| compound | system | method | remark | result |
|---|---|---|---|---|
| amorphous HfO2 with 6.7 OH per nm² | reaction O-H* + Hf(MeCp)2Me(OMe) → O-Hf(MeCp)2(OMe)* + CH4 (Hf(MeCp)2Me(OMe) = methoxo(methyl)bis(methylcyclopentadienyl)hafnium) at a full inhibitor layer of acetylacetone (enol) (bound by Hacac + OH* → C5H7O2* + H2O; 3.3 per nm²), 1.19 nm² cell, gas at 10 Pa | transition-state theory on HSE06-D3(BJ)//r²SCAN+rVV10 | not checked against measurements; a higher saddle may lie on the way; a spectator ligand has slipped on or left its metal; a surface atom is drawn up, over an unknown barrier; an unconfirmed saddle; one patch of a glass that a learned potential made; the separated products may be too high; with estimated vibrations | log10 of the net rate per site in s⁻¹ at 150 °C, ignoring competing reactions -28.8; log10 of the net rate per site in s⁻¹ at 250 °C, ignoring competing reactions -24.3; log10 of the net rate per site in s⁻¹ at 350 °C, ignoring competing reactions -21.1 |
| bare Ru(0001) | reaction RuO4 → RuO3* + O* at a full inhibitor layer of (dimethylamino)trimethylsilane (bound by SiMe3(NMe2) → SiC5H14N* + ½ H2; 1.9 per nm²), 1.57 nm² cell, gas at 10 Pa | transition-state theory on r²SCAN+rVV10 | not checked against measurements; from a constrained structure, not a true saddle; the inhibitors move aside, over an unknown barrier; with estimated vibrations | log10 of the net rate per site in s⁻¹ at 150 °C, ignoring competing reactions 4.3; log10 of the net rate per site in s⁻¹ at 250 °C, ignoring competing reactions 4.3; log10 of the net rate per site in s⁻¹ at 350 °C, ignoring competing reactions 4.2 |
| a-Si3N4 surface bearing 4.3 NH2 groups and 4.3 NH groups per nm² | reaction N-H* + MoCl5 → N-MoCl4* + HCl at a full inhibitor layer of butylamine (bound by BuNH2 → C4H11N*; 1.7 per nm²), less one molecule per cell,, 1.16 nm² cell, gas at 10 Pa | transition-state theory on optB88-vdW//r²SCAN+rVV10 | not checked against measurements; an unconfirmed saddle; its edge-sharing tetrahedra may be unusually reactive; one patch of a glass that a learned potential made; the separated products may be too high; the slab has a lower form; with estimated vibrations | log10 of the net rate per site in s⁻¹ at 250 °C, ignoring competing reactions 4.1; log10 of the net rate per site in s⁻¹ at 400 °C, ignoring competing reactions 4.1; log10 of the net rate per site in s⁻¹ at 550 °C, ignoring competing reactions 4.0 |
| amorphous MoO3 with 4.1 OH per nm² (a model of molybdenum's native oxide) | reaction OH* + BuPO3H2 → O2P(OH)Bu* + H2O (BuPO3H2 = butylphosphonic acid), 1.46 nm² cell, gas at 10 Pa | transition-state theory on ωB97M-V//r²SCAN+rVV10 | r2SCAN+rVV10 missed its lab check on sticking probabilities; a higher saddle may lie on the way; no saddle was found; one patch of a glass that a learned potential made; the path is probably at a poor site | log10 of the net rate per site in s⁻¹ at 150 °C, ignoring competing reactions 1.0; log10 of the net rate per site in s⁻¹ at 250 °C, ignoring competing reactions 3.0; log10 of the net rate per site in s⁻¹ at 350 °C, ignoring competing reactions 2.6; log10 of the net rate per site in s⁻¹ at 450 °C, ignoring competing reactions 2.2 |
| clean (100)-oriented TiN surface | reaction Mo(C6H6)2 → C12H11Mo* + H* (by C-H scission, on the surface's metal atoms) at a full inhibitor layer of aniline (bound by aniline → C6H6N* + ½ H2; 4.5 per nm²), less one molecule per cell,, 1.78 nm² cell, gas at 10 Pa | transition-state theory on r²SCAN+rVV10 | not checked against measurements; a structure isn't fully relaxed; assumes that the H is carried off; other bonds change too; with estimated vibrations | log10 of the net rate per site in s⁻¹ at 150 °C, ignoring competing reactions -2.9; log10 of the net rate per site in s⁻¹ at 250 °C, ignoring competing reactions -2.4; log10 of the net rate per site in s⁻¹ at 350 °C, ignoring competing reactions -1.9 |
| bare Mo(110) | reaction BuSH → C4H9S* + H* (by C-H scission; BuSH = butanethiol), 1.12 nm² cell, gas at 10 Pa | transition-state theory on r²SCAN+rVV10 | this method missed its lab check on sticking probabilities; assumes that the H is carried off; with estimated vibrations | log10 of the net rate per site in s⁻¹ at 150 °C, ignoring competing reactions 4.4; log10 of the net rate per site in s⁻¹ at 250 °C, ignoring competing reactions 4.4; log10 of the net rate per site in s⁻¹ at 350 °C, ignoring competing reactions 4.3; log10 of the net rate per site in s⁻¹ at 450 °C, ignoring competing reactions 4.3 |
| amorphous Al2O3 surface with an OH density of 7.2 nm⁻² | reaction Hf(NEtMe)4 → Hf(NEtMe)3* + NEtMe* (Hf(NEtMe)4 = tetrakis(ethylmethylamido)hafnium), 2.22 nm² cell, gas at 10 Pa | transition-state theory on ωB97M-V//r²SCAN+rVV10 | r2SCAN+rVV10 missed its lab check on sticking probabilities; includes a surface proton's move; one patch of a glass that a learned potential made; the product can fall back, so it assumes a further step that takes 1 s; the slab has a lower form; with estimated vibrations | log10 of the net rate per site in s⁻¹ at 150 °C, ignoring competing reactions -3.7; log10 of the net rate per site in s⁻¹ at 250 °C, ignoring competing reactions -5.8; log10 of the net rate per site in s⁻¹ at 350 °C, ignoring competing reactions -7.7; log10 of the net rate per site in s⁻¹ at 450 °C, ignoring competing reactions -9.1 |
| amorphous SiO2 surface with an OH density of 4.1 nm⁻² | reaction O-H* + HfCp2Me2 → O-Hf(C5H5)2Me* + CH4 (HfCp2Me2 = bis(cyclopentadienyl)dimethylhafnium) at a full inhibitor layer of acetic acid (bound by AcOH + OH* → C2H3O2* + H2O; 3.4 per nm²), less one molecule per cell,, 1.45 nm² cell, gas at 10 Pa | transition-state theory on ωB97M-V//r²SCAN+rVV10 | not checked against measurements; one patch of a glass that a learned potential made; the slab has a lower form; with estimated vibrations | log10 of the net rate per site in s⁻¹ at 150 °C, ignoring competing reactions -1.8; log10 of the net rate per site in s⁻¹ at 250 °C, ignoring competing reactions -1.8; log10 of the net rate per site in s⁻¹ at 350 °C, ignoring competing reactions -1.8 |